Simulation summary

Q: What does rev-vdW-DF2 give for MoOCl<sub>4</sub>* → MoOCl<sub>3</sub>* + Cl* on the Si-terminated (10-11) surface of hexagonal MoSi<sub>2</sub> (remark: this method puts whole depositions too far uphill)?
A: The reaction energy E<sub>rxn</sub>, non-interacting separate adsorbates is -0.84 eV.

Task: estimate the rev-vdW-DF2//r²SCAN+rVV10 result for the etch step *OH + *OH → *O + H2O(g) (H2O forming from OH and a neighbouring OH; once the site has reacted with 2 HBr) on clean (100) facet of MgO (1.41 nm² cell) (remark: not checked against measurements; a higher saddle may lie on the way; the initial surface may have a lower form; the saddle covers only a later part of the step).
Answer: activation energy 1.49 eV and overall activation barrier including desorption (largest uphill energy difference from any state to a later one) 1.79 eV

Q: What does ωB97M-V//ωB97X-D3(BJ) give for the gas-phase ion-pair formation e⁻ + InMe2(dmae) → InMe(dmae)⁺ + CH3⁻ + e⁻ (dmae: 2-dimethylaminoethoxo) (remark: not checked against measurements)?
A: The 0 K thermochemical threshold energy is 8.22 eV.

Task: estimate the r²SCAN+rVV10 result for the reaction Ge2H6(g) → GeH3* + GeH3* (dissociative adsorption) at the two atoms of one dimer (bare Si and bare Si) on H-terminated Si(001)-(2×1) apart from the reaction site, with one subsurface As atom directly below the reaction site (2.36 nm² cell).
Answer: distance between Ge and Si at the transition state, the shorter of two bonds the reaction forms 2.61 Å, TS bond distance Ge-Si, longer of the two bonds formed in the reaction 3.85 Å, TS bond length of the Ge–Ge bond that is cleaved 2.56 Å and lower bound on ν‡ (imaginary mode, absolute value) 138 1/cm

Task: estimate the TASK on r²SCAN geometries result for hydrogen-doped R3m InGaZnO<sub>4</sub> with a dopant concentration of 1.4×10²¹ cm⁻³ (2.78% of the oxygen sites) (crystal with Ga and Zn in separate layers, periodic array of neutral dopants, site beside 1 Ga and 3 Zn, at the undoped r2SCAN lattice, site symmetry m, no spin-orbit coupling) (remark: the same calculation in HSE06 missed its lab check).
Answer: conductivity effective mass along c (pristine host, rigid-band model, same electron density) 0.557 m_e and m<sub>opt</sub>,⊥c (undoped host, RBA, matched electron concentration) 0.444 m_e

Task: estimate the harmonic transition-state theory on rev-vdW-DF2 result for the reaction H2* + Cl* → HCl* + H* on Si-terminated ZrSi2(021) (axes c < a < b) (remark: this method missed its lab check on barriers).
Answer: log10 of the forward rate constant in site⁻¹ s⁻¹ at 200 °C and unit coverages -0.4, log10 of the forward rate constant in site⁻¹ s⁻¹ at 300 °C and unit coverages 2.0, log10 of the forward rate constant in site⁻¹ s⁻¹ at 400 °C and unit coverages 3.7 and 300 °C reverse rate constant per site at unit coverages, log10(k/s⁻¹) 10.2

Task: estimate the r²SCAN+rVV10//rev-vdW-DF2 result for NH on δ-Ni<sub>2</sub>Si(100), Ni-terminated, in the b < a < c axis setting (remark: the same calculation in rev-vdW-DF2 missed its lab check).
Answer: reaction energy of formation from gaseous NH<sub>3</sub> and gaseous H<sub>2</sub> 0.07 eV

Task: estimate the ωB97M-V/SMD//B3LYP-D4 with no outer waters result for the monoanion [NbO(H<sub>3</sub>SiO<sub>4</sub>)(OH)<sub>3</sub>(H<sub>2</sub>O)]⁻ in water solution (distorted octahedral, singlet, ligand bound by 1 O, protonated at O ×3; ligand, in any protonation state: silicate).
Answer: Nb charge in Knizia's intrinsic atomic orbital scheme 1.81 e, H<sub>3</sub>SiO<sub>4</sub> ligand group charge from intrinsic atomic orbital analysis -0.69 e, average IAO charge per hydroxide ligand -0.50 e, IAO charge on the oxo ligand -0.74 e, IAO charge on the water ligand 0.12 e and IAO charge on the most positive H 0.425 e

Q: What does r²SCAN+rVV10 give for Te-doped rutile TiO<sub>2</sub> (3 Te replacing Ti in 8 formula units) (one quasi-random cell, stress-free, space group C2) (remark: not checked against measurements)?
A: The normalised weight w_O at the valence band edge is 0.66, the normalised weight w_Te at the valence band edge is 0.24, the normalised weight w_Ti at the valence band edge is 0.10, the Ti-projected weight of the conduction band edge is 0.89 and the O-projected weight of the conduction band edge is 0.07.

Task: estimate the PBEsol + Boltzmann transport with a constant mean free path result for cubic Ti<sub>2</sub>C (r2SCAN structure) (remark: not checked against measurements).
Answer: three-axis-averaged transverse orbital Δρ/ρ(0) at Bℓ = 100 T nm (ℓ the mean free path) 0.95 %, three-axis-averaged transverse orbital Δρ/ρ(0) at Bℓ = 1000 T nm (ℓ the mean free path) 32 %, orbital contribution to the longitudinal magnetoresistance at Bλ = 100 T nm, averaged over x, y and z 0.27 % and orbital contribution to the longitudinal magnetoresistance at Bλ = 1000 T nm, averaged over x, y and z 6.3 %

Q: What does RPBE give for boron at the coincidence-lattice interface of rhodium (111) with the titanium-terminated (111) face of TiN (one solute atom per 1.00 nm², matched at 16:13 surface cells, rotated by 13.9°, TiN strained by -0.4% and -0.4%) (remark: the same calculation in r2SCAN missed its lab check; an idealized interface, with no sites tried inside the TiN; the conductor would break within itself first)?
A: The ΔW<sub>sep</sub> per solute atom (Rice-Wang), solute on the Rh fracture surface, negative for embrittlement is 0.04 eV.

Q: What does transition-state theory on PBE0-D3(BJ) with Lindemann falloff give for the gas-phase reaction Mo((CH3)3CN)2(N(CH3)2)2 → MoH((CH3)3CN)2(N(CH3)2) + CH3NCH2 (remark: the same calculation in ωB97M-V missed its lab check on main-group rates)?
A: The log10(k<sub>uni</sub>/s⁻¹) at 300 °C, 100 Pa N<sub>2</sub> buffer gas is -6.0.

Q: What does RPA@PBEsol//r²SCAN+rVV10 give for HCl adsorbed on α-cristobalite SiO2(101) with 4.9 Cl per nm² (coverage 0.61 per nm², intact) (remark: not checked against measurements)?
A: The adsorption energy (negative if bound) is -0.10 eV.

Q: What does r²SCAN+rVV10//rev-vdW-DF2 give for Rh(PF3)4 adsorbed on Rh(111) (remark: the same calculation in rev-vdW-DF2 missed its lab check; some starts fell apart, so it may be short-lived; the slab's lower magnetic state isn't used)?
A: The ΔE<sub>form</sub> (ref. Rh(s), HF(g), PH<sub>3</sub>(g), H<sub>2</sub>(g)) is -11.23 eV.

Q: What does r²SCAN+rVV10 give for clean In<sub>0.5</sub>Ga<sub>0.5</sub>As(110) with adsorbed MoO<sub>2</sub>Cl<sub>2</sub> (coverage 0.69 per nm², intact) (remark: the alloy is an ordered stand-in)?
A: The Q<sub>Bader</sub>(adsorbate), net is -0.53 e and the ΔE<sub>vac</sub> on adsorption is 0.32 eV.

Q: What does PBEsol on r²SCAN geometries give for one impact of a neutral 25 eV Ar atom on initially clean Si(100)-p(2×2) buckled-dimer surface with F at a coverage of 13.5 × 10¹⁴ cm⁻² (incident along the normal, on a line that passes 0.72 Å from F 1.0 Å above the top and 1.81 Å from Si 0.2 Å below the top, slab at 0 K, at the moment of the greatest force on the projectile) (remark: not checked against measurements; one trajectory, not a mean)?
A: The relative potential energy (reference: substrate at rest, projectile far from the surface) is 8.32 eV.